Calculated properties

a-Si$_3$N$_4$ with 4.3 NH$_2$/nm² and 4.3 NH/nm², reaction [C4H10O3Si]H* + Ru(EtCp)2 → [C4H10O3Si]Ru(EtCp)* + EtCpH (Ru(EtCp)2 = bis(ethylcyclopentadienyl)ruthenium) at a full inhibitor layer of butyltrihydroxysilane (bound by Si(nBu)(OH)3 + NH2* → SiC4H11O3* + NH3; 3.4 per nm²), A = 1.16 nm², P = 10 Pa | transition-state theory on optB88-vdW//r²SCAN+rVV10 (remark: not checked against measurements; its edge-sharing tetrahedra may be unusually reactive; one patch of a glass that a learned potential made; the slab has a lower form; with estimated vibrations) | common logarithm of the net per-site reaction rate in s⁻¹ at 150 °C, competition from other reactions ignored: -22.4 | common logarithm of the net per-site reaction rate in s⁻¹ at 250 °C, competition from other reactions ignored: -18.3 | common logarithm of the net per-site reaction rate in s⁻¹ at 350 °C, competition from other reactions ignored: -15.6
amorphous SiO$_2$ surface bearing 4.1 OH groups per nm², reaction [CHO2]* + Mo(CO)6 → [CHO2]Mo(CO)5* + CO at a full inhibitor layer of HCOOH (bound by HCOOH + OH* → CHO2* + H2O; 4.1 per nm²), less one molecule per cell,, A = 1.45 nm², P = 10 Pa | transition-state theory on rev-vdW-DF2//r²SCAN+rVV10 (remark: not checked against measurements; from a constrained structure, not a true saddle; one patch of a glass that a learned potential made; the slab has a lower form; with estimated vibrations) | common logarithm of the net per-site reaction rate in s⁻¹ at 150 °C, competition from other reactions ignored: -10.4 | common logarithm of the net per-site reaction rate in s⁻¹ at 250 °C, competition from other reactions ignored: -8.4 | common logarithm of the net per-site reaction rate in s⁻¹ at 350 °C, competition from other reactions ignored: -6.9
amorphous HfO$_2$ surface bearing 6.7 OH groups per nm², reaction MoCl5 → MoCl4* + Cl* at a full inhibitor layer of 3-hexyne (bound by hexyne + H* → C6H11*; 2.5 per nm²), A = 1.19 nm², P = 10 Pa | transition-state theory on r²SCAN+rVV10 (remark: not checked against measurements; an unconfirmed saddle; in the adsorbed product the ligand only bridges to the surface; includes a rearrangement of the surface; one patch of a glass that a learned potential made; the adsorbed precursor is ionized, so this holds only at about one per cell; the product can fall back, so it assumes a further step that takes 1 s; with estimated vibrations) | common logarithm of the net per-site reaction rate in s⁻¹ at 250 °C, competition from other reactions ignored: -0.6 | common logarithm of the net per-site reaction rate in s⁻¹ at 400 °C, competition from other reactions ignored: -1.0 | common logarithm of the net per-site reaction rate in s⁻¹ at 550 °C, competition from other reactions ignored: -2.7
clean ruthenium (0001) surface, reaction Ta(NMe2)5 → Ta(NMe2)4* + NMe2* (Ta(NMe2)5 = pentakis(dimethylamido)tantalum) at a full inhibitor layer of acetylacetone (enol) (bound by Hacac → C5H7O2* + ½ H2; 2.5 per nm²), less one molecule per cell,, A = 1.57 nm², P = 10 Pa | transition-state theory on rev-vdW-DF2//r²SCAN+rVV10 (remark: not checked against measurements; a product has no bond to the surface, and might desorb; with estimated vibrations) | common logarithm of the net per-site reaction rate in s⁻¹ at 150 °C, competition from other reactions ignored: -26.5 | common logarithm of the net per-site reaction rate in s⁻¹ at 250 °C, competition from other reactions ignored: -22.7 | common logarithm of the net per-site reaction rate in s⁻¹ at 350 °C, competition from other reactions ignored: -20.5